According to PBEsol, In3Ga2Te5 in C2/m (remark: without LO-TO splitting) has a highest zone-center phonon frequency of 132 cm⁻¹.
According to MACE-MPA-0 (machine-learned potential), Co2NiCu2 in I4mm (remark: without LO-TO splitting) has a highest zone-center phonon frequency of 245 cm⁻¹.
At the PBEsol level, RbKCd2As2 in P-3m1 (remark: without LO-TO splitting) shows a highest zone-center phonon frequency of 188 cm⁻¹.
According to SevenNet-l3i5+D3(BJ) (machine-learned potential), HfPt2S2Se4 in C2/m (remark: without LO-TO splitting) has a highest zone-center phonon frequency of 312 cm⁻¹.
According to r2SCAN, Sc4FeZn3 in P4/mmm (remark: without LO-TO splitting) has a highest zone-center phonon frequency of 298 cm⁻¹.
At the PBEsol level, KCaClBr2 in Cmcm (remark: without LO-TO splitting) shows a highest zone-center phonon frequency of 237 cm⁻¹.
According to bond-order (force field), Cd2ZnTe3 in C2 (remark: without LO-TO splitting) has a highest zone-center phonon frequency of 229 cm⁻¹.
At the MACE-MPA-0 (machine-learned potential) level, InAu2Sb in P-6m2 (remark: without LO-TO splitting) shows a highest zone-center phonon frequency of 146 cm⁻¹.
At the MACE-MPA-0 (machine-learned potential) level, Ba2Nb2O7 in C2/m (remark: without LO-TO splitting) shows a highest zone-center phonon frequency of 837 cm⁻¹.
At the PBEsol level, Y3RhIn2Al3 in P-62m (remark: without LO-TO splitting) shows a highest zone-center phonon frequency of 328 cm⁻¹.
At the SevenNet-0 (machine-learned potential) level, CrCo4 in I4/m (remark: without LO-TO splitting) shows a highest zone-center phonon frequency of 238 cm⁻¹.
According to r2SCAN, AgPb2ClBr4 in C2/m (remark: without LO-TO splitting) has a highest zone-center phonon frequency of 165 cm⁻¹.